{"formula": "HfTa4Ge3B", "sg": "Cmcm", "xc": "GGA-PBE", "enthalpy of formation [eV atom⁻¹]": -0.54}